Computed values

chalcopyrite zinc tin nitride ((001)-plane biaxial strain: +1%, cell clamped out of plane) was studied in PET-MAD-S 1.6 (machine-learned potential), where its lowest q = 0 optical phonon frequency ν$_{opt}$ (minus sign if imaginary) equals 146.7 cm^-1. Within HISS, rhombohedral CoPdNi$_2$ [R3m] ((0001) in-plane biaxial strain of +2.4%) is found to have a V/N of 13.5 Å³ per atom. Within DFT-HSE06, Ag2Ga2S3Te [C2] (+1.5% biaxial strain in the (001) plane) (remark: without LO-TO splitting) is found to have a top zone-centre optical mode of 335 cm^-1. Within DFT-PBEsol, tetragonal YVIr$_2$Al [I$\bar{4}$m2] is found to have a density of states within about 0.2 eV of the Fermi energy of 1.115 states/eV per atom, a VRH shear modulus G of 26.53 GPa, a Young's modulus E in the Hill approximation of 75.64 GPa, a c$_{11}$ of 178.4 GPa, a c$_{12}$ of 160.4 GPa and a c$_{13}$ of 154.3 GPa. tetragonal PtCuIn$_4$ [I422] was studied in DFT-PBEsol, where its resistivity ρ at 300 K equals 12.1 μΩ cm. rhombohedral Pb$_5$S$_2$Se$_2$Te [R3m] (under uniaxial strain of +2% in the [0001] direction) was studied in DFT-PBEsol, where its V/N equals 28.4 Å³ per atom. Within DFT-r2SCAN, rhombohedral ZrV$_2$C$_2$ [R$\bar{3}$m] (same cell size and shape as TaV$_2$C$_2$) (remark: without LO-TO splitting) is found to have a top zone-centre optical mode of 649 cm^-1. Within RPA@r2SCAN, tetragonal HfS (hafnium monosulfide) [I4$_1$md] is found to have a total-energy difference E − E_P$\bar{6}$m2 of 27.96 meV per atom. BiSbSTeSe [Cm] was studied in GAM, where its calculated band gap E$_g$ equals 0.39 eV. tetragonal Sc$_2$AlN$_3$ [I4/mmm] was studied in DFT-r2SCAN, where its V/N equals 10.5 Å³ per atom. Within CHGNet 0.3.0 (machine-learned potential), orthorhombic ScSi (scandium monosilicide) [Cmcm] (same cell size and shape as YSi) (remark: without LO-TO splitting) is found to have a top zone-centre optical mode of 267 cm^-1. Within DFT-PBEsol, cubic NbFeSb (niobium iron antimonide) [F$\bar{4}$3m] ((001) in-plane biaxial strain of -3%) (remark: without LO-TO splitting) is found to have a top zone-centre optical mode of 292 cm^-1. monoclinic TlLiCa$_3$O$_4$ [Cm] was studied in DFT-r2SCAN, where its average distance from the Ca site to its first coordination shell equals 2.295 Å. tetragonal Nb$_4$N$_5$ [I4/m] was studied in DFT (LDA), where its density of states within about 0.2 eV of the Fermi energy equals 0.219 states/eV per atom. Within DFT-PBEsol, rocksalt aluminium nitride ((111) in-plane biaxial strain of -1%) is found to have a strain energy of 3.891 meV per atom and an average in-plane stress (σ$_{xx}$ + σ$_{yy}$)/2 (tensile > 0) of -7.540 GPa. Within DFT-r2SCAN, rhombohedral RbSr$_2$O$_6$At [R$\bar{3}$] is found to have a V/N of 17.7 Å³ per atom. Within DFT-HSE06, tetragonal AgPtCu [P4/nmm] is found to have an enthalpy of formation of -0.10 eV/atom. SnF4 [I-43m] was studied in HSE06+D3, where its lowest q = 0 optical phonon frequency ν$_{opt}$ (minus sign if imaginary) equals 55.94 cm^-1. Within DFT (LDA), tetragonal Hf$_2$Zr$_2$VMoNi$_2$ [I4mm] is found to have a net spin moment of 0.00 Bohr magnetons per atom. ZnO [F-43m] (-1.6% uniaxial strain along [110]) was studied in mBEEF, where its strain energy equals -0.441 meV per atom and its uniaxial stress (tension positive) equals -1.634 GPa. Within DFT-r2SCAN, cubic Ba$_2$GaTaO$_6$ [Fm$\bar{3}$m] (same cell size and shape as Ba$_2$InTaO$_6$) is found to have a lowest q = 0 optical phonon frequency ν$_{opt}$ (minus sign if imaginary) of 45.78 cm^-1, a mean high-frequency relative permittivity of 4.564, a directionally averaged long-wavelength refractive index of 2.136 and a birefringence Δn (n$_e$ − n$_o$) of 0.000. orthorhombic SnSi$_3$ [Pmmn] was studied in DFT-HSE06, where its calculated band gap E$_g$ equals 0.85 eV. rhombohedral ThNCl (thorium nitride chloride) [R$\bar{3}$m] was studied in DFT-PBEsol, where its V/N equals 22.7 Å³ per atom. cubic SrCaAuBi [F$\bar{4}$3m] was studied in DFT-r2SCAN (remark: without LO-TO splitting), where its top zone-centre optical mode equals 146 cm^-1. Within HISS, trigonal RbLiZnF$_6$ [P312] (same cell size and shape as RbLiHgF$_6$) (remark: doubtful: a missing or small moment may come from starting with too little spin, or none) is found to have a density of states within about 0.2 eV of the Fermi energy of 1.074 states/eV per atom. orthorhombic Rb$_2$K$_3$AgO$_2$Te [Pmm2] was studied in r2SCAN+D4 (remark: doubtful: it includes the strain energy of another functional's geometry), where its enthalpy of formation equals -1.12 eV/atom. Within DFT-PBEsol, NbPt2 [Immm] (+1.5% shear strain between [100] and [001]) (remark: without LO-TO splitting) is found to have a top zone-centre optical mode of 199 cm^-1. Within DFT-HSE06, RbAuO2 [C2/m] (on the lattice of KAuO2) is found to have a calculated minimum direct band gap of 3.539 eV and a median energy of optical transitions of 8.660 eV. CuNi2Sn [P4/mmm] was studied in DFT-HSE06, where its calculated band gap E$_g$ equals 0.00 eV. Within DFT-HSE06, trigonal Rh$_2$CuAl$_2$ [P3m1] (remark: without LO-TO splitting) is found to have a top zone-centre optical mode of 347 cm^-1. IrGaO4 [Cmmm] was studied in DFT-HSE06, where its V/N equals 10.3 Å³ per atom. Cu4Pt [C2/m] was studied in rev-vdW-DF2 (remark: doubtful: it includes the strain energy of another functional's geometry), where its enthalpy of formation equals -0.09 eV/atom.